With r2SCAN, we obtain for K2ZnSiO4 (Pc) a crystallographic density D_x of 3.36 g/cm3, an energy relative to competing phases of 11 meV per atom and a cohesive energy per atom of 4.73 eV per atom.
With r2SCAN+rVV10, we obtain for 1T-stannic selenide a crystallographic density D_x of 5.82 g/cm3, an energy relative to competing phases of -67 meV per atom and a cohesive energy per atom of 3.40 eV per atom. Experimentally, it has a density of 6.01 g/cm³ (trigonal) and a cohesive energy of 3.03 eV per atom (heats of formation).
Calculations on MgBi (R-3m) with r2SCAN+rVV10 yield a crystallographic density D_x of 6.84 g/cm3, a cohesive energy per atom of 2.39 eV per atom and an electronic density of states at the Fermi level N(E_F) of 0.015 per eV per atom.
With r2SCAN+U, we obtain for AgCrO4 (C2/c) a crystallographic density D_x of 3.82 g/cm3 and an energy relative to competing phases of 66 meV per atom.
Calculations on Bi2Nb3Te5 (I-43m) with r2SCAN+rVV10 yield a crystallographic density D_x of 8.98 g/cm3, an energy relative to competing phases of 23 meV per atom and a cohesive energy per atom of 4.21 eV per atom.
With r2SCAN, we obtain for MnBe2 (P63/mmc) (no spin) a crystallographic density D_x of 4.91 g/cm3, a cohesive energy per atom of 3.71 eV per atom and an electronic density of states at the Fermi level N(E_F) of 0.64 per eV per atom. Measurements on MnBe2 (P63/mmc) find a density of 4.494 g/cm³ (X-ray density).
With HSE06, we obtain for La2Co2O5 (Ima2) a crystallographic density D_x of 6.44 g/cm3.
With r2SCAN+rVV10, we obtain for Li5Fe2N4 (C2) a crystallographic density D_x of 3.28 g/cm3, an energy relative to competing phases of 87 meV per atom, a cohesive energy per atom of 3.83 eV per atom and an electronic density of states at the Fermi level N(E_F) of 0.22 per eV per atom.
Calculations on NaGa2H7 (C2/c) with r2SCAN yield a crystallographic density D_x of 1.86 g/cm3 and a cohesive energy per atom of 2.35 eV per atom.
With r2SCAN, we obtain for lithium diarsenate (C2) a crystallographic density D_x of 2.87 g/cm3, an energy relative to competing phases of 34 meV per atom and a cohesive energy per atom of 4.37 eV per atom.
Calculations on Ag2FeO4 (Fd-3m) with r2SCAN yield a crystallographic density D_x of 6.34 g/cm3, an energy relative to competing phases of 88 meV per atom and a cohesive energy per atom of 3.74 eV per atom.
With r2SCAN+rVV10, we obtain for Sr2Sn(OH)8 (P2_1/c) a crystallographic density D_x of 3.90 g/cm3, an energy relative to competing phases of -12 meV per atom and a cohesive energy per atom of 4.32 eV per atom.
Calculations on SbAs7 (R3m) with r2SCAN+rVV10 yield a crystallographic density D_x of 5.73 g/cm3, an energy relative to competing phases of 19 meV per atom, a cohesive energy per atom of 3.01 eV per atom and an electronic density of states at the Fermi level N(E_F) of 0.10 per eV per atom.
With r2SCAN, we obtain for FeSc2S4 (Fd-3m) a crystallographic density D_x of 3.15 g/cm3, an energy relative to competing phases of 31 meV per atom and a cohesive energy per atom of 5.20 eV per atom.
Calculations on Mn4Ta2O9 (P-3c1) with r2SCAN+U yield a crystallographic density D_x of 6.84 g/cm3 and an energy relative to competing phases of -22 meV per atom. Experiment gives Mn4Ta2O9 (P-3c1) a density of 6.81 g/cm³ (hexagonal, Mn4Nb2O9 type, X-ray density).
Calculations on PbTaO4 (P-1) with r2SCAN+rVV10 yield a crystallographic density D_x of 9.42 g/cm3, an energy relative to competing phases of 47 meV per atom and a cohesive energy per atom of 6.12 eV per atom.